{"compound": "InMnPtTi", "space_group": "F-43m, No. 216", "method": "r²SCAN", "remark": "doubtful", "DOS within ~0.2 eV of EF [states/eV per atom]": 1.168, "mean Fermi velocity ⟨vF⟩ [10⁵ m/s]": 2.641, "spin polarization near the Fermi level [%]": -58.30, "highest spin moment of any atom [μ_B]": 3.636}
{"compound": "AgCaLa", "space_group": "I4mm, No. 107", "system": "using the CaLaZn cell parameters", "method": "r²SCAN", "DOS within ~0.2 eV of EF [states/eV per atom]": 1.219, "mean Fermi velocity ⟨vF⟩ [10⁵ m/s]": 3.029}
{"compound": "AgAu5P", "space_group": "P4/mmm, No. 123", "method": "LDA", "DOS within ~0.2 eV of EF [states/eV per atom]": 0.324}
{"compound": "Al2CuPt3", "space_group": "P3m1, No. 156", "method": "r²SCAN", "DOS within ~0.2 eV of EF [states/eV per atom]": 0.401, "Hill-averaged shear modulus GH [GPa]": 54.27, "Young's modulus (Voigt–Reuss–Hill average) [GPa]": 148.1, "single-crystal elastic constant C11 [GPa]": 242.1, "single-crystal elastic constant C12 [GPa]": 152.0, "single-crystal elastic constant C13 [GPa]": 132.0}
{"compound": "BiIn4", "space_group": "P-3m1, No. 164", "system": "shear strain of +3.6% between the [0001] and [11-20] directions", "method": "OFR2", "DOS within ~0.2 eV of EF [states/eV per atom]": 0.423, "energy relative to the unstrained structure [meV/atom]": 1.241, "τ [GPa]": 0.376}
{"compound": "AuCu2Ni3Sn2", "space_group": "Amm2, No. 38", "system": "uniaxial strain ε = +2% along [001]", "method": "PBEsol", "DOS within ~0.2 eV of EF [states/eV per atom]": 0.555, "energy relative to the unstrained structure [meV/atom]": 1.680, "axial stress under uniaxial loading (tensile positive) [GPa]": 2.134}
{"compound": "PdTe5", "space_group": "C2/m, No. 12", "method": "r²SCAN", "remark": "doubtful: it relaxed to a cell whose proportions differ from the given one's by over 8%", "DOS within ~0.2 eV of EF [states/eV per atom]": 0.141}
{"compound": "In3Ni4Pd3", "space_group": "P2/m, No. 10", "method": "HISS", "DOS within ~0.2 eV of EF [states/eV per atom]": 0.372}